Computed values

Mg2NF [I41/amd], (001) surface, 7.5 Å film by DFT-r2SCAN → specific surface energy 0.99 J/m²
Ti8Si [I4/mmm], (100) surface, 8.6 Å film by DFT-HSE06 (remark: doubtful: it includes the strain energy of another functional's geometry) → specific surface energy 2.09 J/m²
HfZr2MoC4 [R3m], (11-20) surface, 4.8 Å film by DFT-HSE06 (remark: doubtful: it includes the strain energy of another functional's geometry) → specific surface energy 3.43 J/m²
PtCuAl (110) surface [F-43m, #216], 10.2 Å film by PET-OMat-S (machine-learned potential) → specific surface energy 1.13 J/m²
Pt<sub>3</sub>Au<sub>2</sub>Cu<sub>4</sub> (100) surface [C2/m, #12], 8.0 Å film by EAM (force field) → specific surface energy 2.09 J/m²
WCu<sub>4</sub>Al<sub>3</sub> (110) surface [P4/mmm, #123], 9.7 Å film by PET-OMat-S (machine-learned potential) → specific surface energy 1.46 J/m²
In2GaP2Sb [Imm2], (010) surface, 12.5 Å film by mBEEF (remark: doubtful: it includes the strain energy of another functional's geometry) → specific surface energy 0.66 J/m²
In<sub>3</sub>GaNAs<sub>3</sub> (010) surface [Cm, #8], 4.0 Å film by HSE12s (remark: doubtful: it includes the strain energy of another functional's geometry) → specific surface energy 0.35 J/m²